r2SCAN meta-GGA gives SrZn2Sb2 [P-3m1, no. 164] (+3% uniaxial strain along [11-20], other dimensions held) a total energy per atom referenced to zero strain of 6.345 meV atom⁻¹ and a uniaxial stress (tension positive) of 2.625 GPa.
GGA-PBEsol predicts that Ni6InAs [P4/mmm, no. 123] (+2.4% biaxial strain in the (100) plane) has a total energy per atom referenced to zero strain of 7.982 meV atom⁻¹ and a half-trace of the in-plane stress tensor (compression negative) of 4.485 GPa.
GGA-PBE gives MgTlH3 [Pm-3m, no. 221] (+3% biaxial strain in the (110) plane) a total energy per atom referenced to zero strain of 5.932 meV atom⁻¹ and a half-trace of the in-plane stress tensor (compression negative) of 2.463 GPa.
DFT-LDA predicts that Ge2Si [I-4m2] (-1% biaxial strain in the (110) plane) has a total energy per atom referenced to zero strain of 2.033 meV atom⁻¹ and a half-trace of the in-plane stress tensor (compression negative) of -1.523 GPa.
MS2 gives beta-Ge3N4 [P63/m] (+2.4% biaxial strain in the (0001) plane) a total energy per atom referenced to zero strain of 17.13 meV atom⁻¹ and a half-trace of the in-plane stress tensor (compression negative) of 9.241 GPa.
SCAN predicts that an ultrathin sheet of MoSe2 (+2% uniaxial strain in its plane, at right angles to a shortest lattice vector) has a total energy per atom referenced to zero strain of 4.137 meV atom⁻¹ and a uniaxial membrane stress (negative in compression) of 2.106 N/m.
SevenNet-l3i5 (machine-learned potential) predicts that an ultrathin sheet of ordered W0.5Mo0.5Te2 (+2% biaxial strain in its plane) has a total energy per atom referenced to zero strain of 8.804 meV atom⁻¹ and an average in-plane stress (tensile positive) of 1.843 N/m.
PET-OMAD-S (machine-learned potential) predicts that Na2O [Pnma, no. 62] (+3% uniaxial strain along [100]) has a total energy per atom referenced to zero strain of 2.831 meV atom⁻¹ and a uniaxial stress (tension positive) of 2.265 GPa.